Within RPBE//r²SCAN+rVV10, the reaction Hf-O-H* + Hf(NMe2)4 → Hf-O-Hf(NMe2)3* + HNMe2 (next cycle's ligand exchange; following O-H* + HfCl4 → O-HfCl3* + HCl and then O-HfCl3* + H2O → O-HfCl2(OH)* + HCl and then O-HfCl2(OH)* + H2O → O-HfCl(OH)2* + HCl and then O-HfCl(OH)2* + H2O → O-Hf(OH)3* + HCl; the grafted Hf is bonded to one O and one OH of the surface) on hydroxylated (101) surface of α-cristobalite SiO2, 4.9 OH nm⁻², all single silanols (1.63 nm² slab cell) (remark: not checked against measurements; other bonds change too) is found to have an overall reaction energy, from separated reactants to separated products of -0.49 eV, an energy change from separated reactants to products still adsorbed on the surface of -0.85 eV and an E_des of the gaseous product of 0.36 eV.
An In atom (bonded to 6 O; 3.39 Å from the defect) at interstitial H (charge -1; as H on metal; nearest metals Ga at 1.7 Å, Zn at 1.8 Å, Ga at 2.9 Å, Zn at 2.9 Å and Ga at 3.2 Å) in amorphous InGaZnO4 was studied in HSE06 on r²SCAN geometries (remark: such values missed their lab check, which had only other elements; a learned potential made the glass; usually not the lowest form at this charge), where its nuclear quadrupole interaction constant C_Q(¹¹⁵In) equals 156 MHz.
dissociative electron ionisation of an isolated FeH(CO) molecule into Fe(CO)⁺, atomic hydrogen and 2 outgoing electrons was studied in ωB97M-V//ωB97X-D3(BJ) (remark: not checked against measurements), where its 0 K thermochemical threshold energy equals 9.58 eV.
Within ωB97M-V//ωB97X-D3(BJ), the gas-phase abstraction Ru(chd)(CO)3 + H → Ru(cyclo[CH2CHCHCHCHCH])(CO)3 + H2 (chd: 1,3-cyclohexadiene) (remark: this method missed its lab check on transition metals' reaction enthalpies) is found to have a ΔH_rxn at 298 K of -66.1 kJ/mol, a Gibbs free energy of reaction at 100 °C and 1 bar of -80.1 kJ/mol, a Gibbs free energy of reaction at 200 °C and 1 bar of -84.0 kJ/mol, a Gibbs free energy of reaction at 300 °C and 1 bar of -87.9 kJ/mol and a Gibbs free energy of reaction at 400 °C and 1 bar of -91.9 kJ/mol.
Within r²SCAN+rVV10, a free-standing (111) film of 5 cation layers cut from rhombohedral (R3) HfO2 (indexed on a 5.1 × 5.1 × 5.1 Å cell, with 4 H2O taken up on each face per 44 Å² cell, faces named by its polarization as cut) (remark: not checked against measurements; the film left that phase as it relaxed, and what it became depends on the search; some molecules are loosely bound and turn easily; sensitive to the arrangement of H) is found to have a vacuum level difference between the polar faces (positive minus negative) of 1.48 eV.
A freestanding 0.2-nm-thick (110)-oriented thin film of AlCo [No. 221] (conduction along [001] at 300 K, thickness of 1 atomic plane) was studied in r²SCAN on rescaled PBEsol geometries (remark: not checked against measurements), where its G_ball/W (ΔEF = -0.2 eV) equals 2.44 G₀/nm, its G_ball/W (ΔEF = -0.1 eV) equals 2.49 G₀/nm, its G_ball/W (ΔEF = +0.1 eV) equals 2.96 G₀/nm and its G_ball/W (ΔEF = +0.2 eV) equals 3.46 G₀/nm.
Antisite Ga on the N sublattice in wurtzite GaN (spin state with total moment 0 μB for defect charge +4 and 1 μB for defect charge +3) was studied in HISS (remark: one charge is never the lowest (negative U); an unsure charge correction; such barriers missed their lab check, and real ones can be far lower), where its ΔEb for e⁻ capture (Marcus), initial charge state +4 equals 1.26 eV, its height of the crossing point above the initial-state minimum in the configuration coordinate diagram, hole capture at q = +3 equals 0.15 eV and its Eb (Marcus), hole capture, q = +3 equals 0.12 eV.
Within r²SCAN-D4//ωB97X-D3(BJ), dissociative electron attachment to gas-phase CHBrI yielding CHBr⁻ + I (remark: not checked against measurements) is found to have a 0 K thermochemical threshold energy of 1.00 eV.
gaseous CF3CH=CF2 (name: 1,1,3,3,3-pentafluoropropene) was studied in ωB97X-D3(BJ), where its shortest C–F bond distance equals 1.315 angstrom, its longest C–F bond length equals 1.339 angstrom, its shortest bond distance r(C–C) equals 1.321 angstrom, its longest bond distance R(C–C) equals 1.492 angstrom and its r(C–H) equals 1.081 angstrom.
Within PBE0-D3(BJ), the gas-phase reaction SiPhCl3 → SiCl3 + Ph (remark: not checked against measurements) is found to have an enthalpy of bond dissociation at 298 K of 411.1 kJ/mol and an entropy of reaction, ΔS_rxn (T = 298 K, P = 1 bar) of 180 J/(mol K).
CHCCHCCCH* + O* → CHCCCHCC* + OH* on Ru(10-11) was studied in RPBE//rev-vdW-DF2 (remark: not checked against measurements), where its reaction energy for separately adsorbed reactants and products equals 0.53 eV.
The recoil ejection of F from the surface of Cl/Si(111) (initially one Cl atop each surface Si) with 5.2 × 10¹⁴ cm⁻² of the Cl replaced by F (T = 0 K, cell area A = 1.15 nm², outward recoil ⊥ surface, F bound to 1 surface Si, height −0.45 Å relative to the topmost atom) was studied in r2SCAN meta-GGA (remark: Bader's method divides the host's own bonds unreliably), where its average Bader charge on the bonded Si neighbours prior to recoil equals 0.76 e.